Q: What does revPBE0 give for ordered Sn0.25Ge0.75Te in Pm-3m (remark: doubtful: the cell and its end members may not have kept one structure)?
A: The ΔE_mix vs. Fm-3m SnTe and Fm-3m GeTe is 26.16 meV/atom.

Q: What does DFT-PBEsol give for ordered Sn0.75Ge0.25Te in Pm-3m (remark: doubtful: the cell and its end members may not have kept one structure)?
A: The ΔE_mix vs. Fm-3m SnTe and Fm-3m GeTe is 19.99 meV/atom.